Computed values

* W5Ge3 in I4/mcm, tetragonal: r2SCAN resistivity times mean free path along worst axis 17.7 ×10⁻¹⁶ Ω m²
* ScNbSnC in P-6m2, hexagonal: r2SCAN resistivity times mean free path along worst axis 99.3 ×10⁻¹⁶ Ω m²
* Ti5AgSn3 in P63/mcm, hexagonal: r2SCAN resistivity times mean free path along worst axis 46.7 ×10⁻¹⁶ Ω m², spin polarisation of current 1 %
* Y3Ni2Ag in P4/mmm, tetragonal: r2SCAN resistivity times mean free path along worst axis 13.8 ×10⁻¹⁶ Ω m²
* Rh6IrPt in P4/mmm, tetragonal: r2SCAN resistivity times mean free path along worst axis 5.49 ×10⁻¹⁶ Ω m²
* K3LiCd2F9 in P-3m1, trigonal: r2SCAN resistivity times mean free path along worst axis 223 ×10⁻¹⁶ Ω m², spin polarisation of current -100 %
* Mg6ZnIn in P4/mmm, tetragonal: r2SCAN resistivity times mean free path along worst axis 10.3 ×10⁻¹⁶ Ω m²
* La2MnNiSi4 in Amm2, orthorhombic: r2SCAN resistivity times mean free path along worst axis 53.6 ×10⁻¹⁶ Ω m²
* Y6Ag2C in P21/c: r2SCAN resistivity times mean free path along worst axis 36.4 ×10⁻¹⁶ Ω m²
* Hf2Pt9Sb in P4/mmm, tetragonal: r2SCAN resistivity times mean free path along worst axis 78.2 ×10⁻¹⁶ Ω m²
* Ca3Pt4Si4 in Immm, orthorhombic: r2SCAN resistivity times mean free path along worst axis 37.2 ×10⁻¹⁶ Ω m²
* SrY3Se4 in Cmmm, orthorhombic: r2SCAN+rVV10 resistivity times mean free path along worst axis 17.6 ×10⁻¹⁶ Ω m²
* Ba2In2Sn5 in P4/mmm, tetragonal: r2SCAN resistivity times mean free path along worst axis 21.9 ×10⁻¹⁶ Ω m²
* La3MgAg4 in P4/mmm, tetragonal: r2SCAN resistivity times mean free path along worst axis 17.2 ×10⁻¹⁶ Ω m²
* CaAu6Zn4 in P-6m2, hexagonal: r2SCAN resistivity times mean free path along worst axis 14.5 ×10⁻¹⁶ Ω m²
* LaCo2BC in Cmcm, orthorhombic: r2SCAN resistivity times mean free path along worst axis 28.2 ×10⁻¹⁶ Ω m²
* Co2GeP in P21/c, monoclinic: r2SCAN resistivity times mean free path along worst axis 79.1 ×10⁻¹⁶ Ω m²
* Ti8C4N3 in C2/m, monoclinic: r2SCAN resistivity times mean free path along worst axis 19.4 ×10⁻¹⁶ Ω m²
* YbAgSb in Pnma, orthorhombic: r2SCAN resistivity times mean free path along worst axis 129 ×10⁻¹⁶ Ω m²
* Ag2Au4Ga in Cmmm, orthorhombic: r2SCAN resistivity times mean free path along worst axis 19.8 ×10⁻¹⁶ Ω m²
* CrIrAl5 in P4/mmm, tetragonal: r2SCAN resistivity times mean free path along worst axis 22.3 ×10⁻¹⁶ Ω m², spin polarisation of current 11 %
* Y4AsTe3 in I4/mmm, tetragonal: r2SCAN+rVV10 resistivity times mean free path along worst axis 47.6 ×10⁻¹⁶ Ω m²
* Pd2AuSn4 in R-3m: r2SCAN resistivity times mean free path along worst axis 18.8 ×10⁻¹⁶ Ω m²
* CaNiGe2Si in I4mm, tetragonal: r2SCAN resistivity times mean free path along worst axis 17.2 ×10⁻¹⁶ Ω m²